Simulation summary

RbTl$_{2}$VBr$_{8}$ (P2/m, No. 10) / r²SCAN+rVV10 / Tl-site μ$_{spin}$ magnitude (incl. SOC): 0.16 μ_B / V-site μ$_{spin}$ magnitude (incl. SOC): 1.49 μ_B
TlCuFeSe2 (I-4m2) / DFT-r2SCAN / Fe-site μ$_{spin}$ magnitude (incl. SOC): 3.16 μ_B
Li2AgReCl8 (P2/m) / r²SCAN+rVV10 / Ag-site μ$_{spin}$ magnitude (incl. SOC): 0.23 μ_B / Re-site μ$_{spin}$ magnitude (incl. SOC): 1.55 μ_B
Cs$_{3}$Pu$_{2}$Cl$_{8}$ (P$\bar{1}$, No. 2) / r²SCAN+rVV10 / Pu-site μ$_{spin}$ magnitude (incl. SOC): 4.92 μ_B / total spin magnetic moment with spin-orbit coupling: 10.73 μB per formula unit
EuIr4B4 (P42/n) / DFT-r2SCAN / Eu-site μ$_{spin}$ magnitude (incl. SOC): 6.58 μ_B
MnSbPoO$_{6}$ (Cc, No. 9) / r²SCAN+U / Mn-site μ$_{spin}$ magnitude (incl. SOC): 3.33 μ_B / total spin magnetic moment with spin-orbit coupling: 3.99 μB per formula unit
CsNpTaO$_{6}$ (Imma, No. 74) / r²SCAN+U / Np-site μ$_{spin}$ magnitude (incl. SOC): 0.97 μ_B
FrTlMnCl$_{4}$ (P2$_{1}$/m, No. 11) / r²SCAN+U+rVV10 / Mn-site μ$_{spin}$ magnitude (incl. SOC): 4.28 μ_B
Sr$_{2}$MnPt$_{3}$As$_{4}$ (P$\bar{4}$m2, No. 115) / DFT-r2SCAN / Mn-site μ$_{spin}$ magnitude (incl. SOC): 4.04 μ_B / total spin magnetic moment with spin-orbit coupling: 4.29 μB per formula unit
K$_{2}$OsF$_{6}$ (P$\bar{3}$m1, No. 164) / DFT-r2SCAN / Os-site μ$_{spin}$ magnitude (incl. SOC): 0.93 μ_B
BiCuO(AsO$_{4}$) (P$\bar{1}$, No. 2) / DFT-r2SCAN / Cu-site μ$_{spin}$ magnitude (incl. SOC): 0.68 μ_B
Cs2Na2NpSe4 (C2/m) / r²SCAN+rVV10 / Np-site μ$_{spin}$ magnitude (incl. SOC): 2.92 μ_B / total spin magnetic moment with spin-orbit coupling: 2.87 μB per formula unit